Calculated properties

Y5Si3 (P6_3/mcm, no. 193) | phonons alone in r2SCAN, at 300 K | r2SCAN electron mean free path at room temperature, including any spin-orbit correction 3.6 nm | phonon-limited electrical resistivity at room temperature (r2SCAN, including any spin-orbit correction) 133.95 μΩ-cm
ScNi3Zn9 (C2/m) | phonons alone in r2SCAN, at 300 K | r2SCAN electron mean free path at room temperature, including any spin-orbit correction 7.9 nm | resistivity due to electron-phonon scattering at room temperature 20.16 μΩ-cm
HfCuSiAs (P4/nmm, no. 129) | the Boltzmann equation for a metal (on r2SCAN's electron-phonon coupling, with PBEsol's spin-orbit correction) | r2SCAN electron mean free path at room temperature, including any spin-orbit correction 18.2 nm | phonon-limited electrical resistivity at room temperature (r2SCAN, including any spin-orbit correction) 17.26 μΩ-cm | r2SCAN resistivity of a square wire of width 8 nm at room temperature, including any spin-orbit correction 46.2 μΩ-cm | r2SCAN Drude scattering time τ of electrons at room temperature, including any SOC correction 23.6 fs | electrical resistivity anisotropy ratio (max/min) 4.26 | phonon-limited electrical resistivity at room temperature in the lowest-resistivity direction 12.86 μΩ-cm
Sc5Re2C7 (Cmmm) | the Boltzmann equation for a metal (on r2SCAN's electron-phonon coupling, with PBEsol's spin-orbit correction) | r2SCAN electron mean free path at room temperature, including any spin-orbit correction 12.6 nm | resistivity due to electron-phonon scattering at room temperature 22.83 μΩ-cm | r2SCAN resistivity of a square wire of width 8 nm at room temperature, including any spin-orbit correction 22.8 μΩ-cm | r2SCAN Drude scattering time τ of electrons at room temperature, including any SOC correction 25.4 fs | r2SCAN electrical resistivity anisotropy ratio (max/min, including any SOC correction) 11.65 | r2SCAN electron-phonon resistivity at room temperature in the lowest-resistivity direction, including any SOC correction 13.11 μΩ-cm
FeB-type TiSi (Pnma) | phonons alone in r2SCAN, at 300 K | r2SCAN electron mean free path at room temperature, including any spin-orbit correction 16.0 nm | resistivity due to electron-phonon scattering at room temperature 20.86 μΩ-cm; vs expt.: resistivity = 63 μΩ cm (298 K)
LiSc2Pt2 (Immm, no. 71) | the Boltzmann equation for a metal (on r2SCAN's electron-phonon coupling, with PBEsol's spin-orbit correction) | r2SCAN electron mean free path at room temperature, including any spin-orbit correction 7.5 nm | resistivity due to electron-phonon scattering at room temperature 31.28 μΩ-cm | r2SCAN resistivity of a square wire of width 8 nm at room temperature, including any spin-orbit correction 24.3 μΩ-cm | r2SCAN Drude scattering time τ of electrons at room temperature, including any SOC correction 16.4 fs | r2SCAN electrical resistivity anisotropy ratio (max/min, including any SOC correction) 3.14 | r2SCAN electron-phonon resistivity at room temperature in the lowest-resistivity direction, including any SOC correction 17.07 μΩ-cm
titanium nitride | phonons alone in r2SCAN, at 300 K | r2SCAN electron mean free path at room temperature, including any spin-orbit correction 3.8 nm | phonon-limited electrical resistivity at room temperature (r2SCAN, including any spin-orbit correction) 16.48 μΩ-cm
InNbS2 (P-6m2) | phonons alone in r2SCAN, at 300 K | r2SCAN electron mean free path at room temperature, including any spin-orbit correction 5.4 nm | resistivity due to electron-phonon scattering at room temperature 70.88 μΩ-cm
B2 nickel monoaluminide (Pm-3m, no. 221) | phonons alone in r2SCAN, at 300 K | r2SCAN electron mean free path at room temperature, including any spin-orbit correction 18.9 nm | resistivity due to electron-phonon scattering at room temperature 5.48 μΩ-cm; vs expt.: resistivity = 8.4 μΩ cm (β, 298 K)
HfCu4Be (R3m) | the Boltzmann equation for a metal (on r2SCAN's electron-phonon coupling, with PBEsol's spin-orbit correction) | r2SCAN electron mean free path at room temperature, including any spin-orbit correction 51.4 nm | resistivity due to electron-phonon scattering at room temperature 17.47 μΩ-cm | r2SCAN resistivity of a square wire of width 8 nm at room temperature, including any spin-orbit correction 102.2 μΩ-cm | r2SCAN Drude scattering time τ of electrons at room temperature, including any SOC correction 83.3 fs | r2SCAN electrical resistivity anisotropy ratio (max/min, including any SOC correction) 1.07 | r2SCAN electron-phonon resistivity at room temperature in the lowest-resistivity direction, including any SOC correction 17.07 μΩ-cm
Hf3BN2 (Immm, no. 71) | the Boltzmann equation for a metal (on r2SCAN's electron-phonon coupling, with PBEsol's spin-orbit correction) | r2SCAN electron mean free path at room temperature, including any spin-orbit correction 9.1 nm | phonon-limited electrical resistivity at room temperature (r2SCAN, including any spin-orbit correction) 16.59 μΩ-cm | r2SCAN resistivity of a square wire of width 8 nm at room temperature, including any spin-orbit correction 22.1 μΩ-cm | r2SCAN Drude scattering time τ of electrons at room temperature, including any SOC correction 10.7 fs | electrical resistivity anisotropy ratio (max/min) 1.43 | phonon-limited electrical resistivity at room temperature in the lowest-resistivity direction 13.89 μΩ-cm
Ta2BC (Cmcm) | the Boltzmann equation for a metal (on r2SCAN's electron-phonon coupling, with PBEsol's spin-orbit correction) | r2SCAN electron mean free path at room temperature, including any spin-orbit correction 4.6 nm | resistivity due to electron-phonon scattering at room temperature 35.02 μΩ-cm | r2SCAN resistivity of a square wire of width 8 nm at room temperature, including any spin-orbit correction 41.0 μΩ-cm | r2SCAN Drude scattering time τ of electrons at room temperature, including any SOC correction 5.9 fs | r2SCAN electrical resistivity anisotropy ratio (max/min, including any SOC correction) 1.39 | r2SCAN electron-phonon resistivity at room temperature in the lowest-resistivity direction, including any SOC correction 29.93 μΩ-cm
NiAs-type scandium monotelluride | the Boltzmann equation for a metal (on r2SCAN's electron-phonon coupling, with PBEsol's spin-orbit correction) | r2SCAN electron mean free path at room temperature, including any spin-orbit correction 4.8 nm | resistivity due to electron-phonon scattering at room temperature 43.62 μΩ-cm | r2SCAN resistivity of a square wire of width 8 nm at room temperature, including any spin-orbit correction 38.3 μΩ-cm | r2SCAN Drude scattering time τ of electrons at room temperature, including any SOC correction 11.5 fs | r2SCAN electrical resistivity anisotropy ratio (max/min, including any SOC correction) 2.16 | r2SCAN electron-phonon resistivity at room temperature in the lowest-resistivity direction, including any SOC correction 28.00 μΩ-cm
Ta2V3Si (P63/mmc) | the Boltzmann equation for a metal (on r2SCAN's electron-phonon coupling, with PBEsol's spin-orbit correction) | r2SCAN electron mean free path at room temperature, including any spin-orbit correction 1.8 nm | phonon-limited electrical resistivity at room temperature (r2SCAN, including any spin-orbit correction) 87.55 μΩ-cm | r2SCAN resistivity of a square wire of width 8 nm at room temperature, including any spin-orbit correction 72.7 μΩ-cm | r2SCAN Drude scattering time τ of electrons at room temperature, including any SOC correction 5.4 fs | electrical resistivity anisotropy ratio (max/min) 1.68 | phonon-limited electrical resistivity at room temperature in the lowest-resistivity direction 63.84 μΩ-cm
Zr2CSb (P6_3/mmc, no. 194) | the Boltzmann equation for a metal (on r2SCAN's electron-phonon coupling, with PBEsol's spin-orbit correction) | r2SCAN electron mean free path at room temperature, including any spin-orbit correction 4.9 nm | phonon-limited electrical resistivity at room temperature (r2SCAN, including any spin-orbit correction) 28.17 μΩ-cm | r2SCAN resistivity of a square wire of width 8 nm at room temperature, including any spin-orbit correction 37.6 μΩ-cm | electron momentum relaxation time at room temperature (Drude model) 7.57 fs | r2SCAN electrical resistivity anisotropy ratio (max/min, including any SOC correction) 1.46 | r2SCAN electron-phonon resistivity at room temperature in the lowest-resistivity direction, including any SOC correction 25.20 μΩ-cm
Ti6O2N (P-31m, no. 162) | phonons alone in r2SCAN, at 300 K | r2SCAN electron mean free path at room temperature, including any spin-orbit correction 2.0 nm | resistivity due to electron-phonon scattering at room temperature 88.02 μΩ-cm
ordered Zr0.5Ti0.5Te2 (P2/m, no. 10) | the Boltzmann equation for a metal (on r2SCAN's electron-phonon coupling, with PBEsol's spin-orbit correction) (remark: relaxed again to a volume 9% larger than its try's) | r2SCAN electron mean free path at room temperature, including any spin-orbit correction 3.4 nm | phonon-limited electrical resistivity at room temperature (r2SCAN, including any spin-orbit correction) 189.42 μΩ-cm
YMgAg (P-62m, no. 189) | phonons alone in r2SCAN, at 300 K | r2SCAN electron mean free path at room temperature, including any spin-orbit correction 5.2 nm | phonon-limited electrical resistivity at room temperature (r2SCAN, including any spin-orbit correction) 34.20 μΩ-cm
Mo2CdC (P6_3/mmc, no. 194) | phonons alone in r2SCAN, at 300 K | r2SCAN electron mean free path at room temperature, including any spin-orbit correction 3.0 nm | resistivity due to electron-phonon scattering at room temperature 42.57 μΩ-cm
Sc4S3 (Cmmm, no. 65) | phonons alone in r2SCAN, at 300 K | r2SCAN electron mean free path at room temperature, including any spin-orbit correction 5.1 nm | phonon-limited electrical resistivity at room temperature (r2SCAN, including any spin-orbit correction) 47.91 μΩ-cm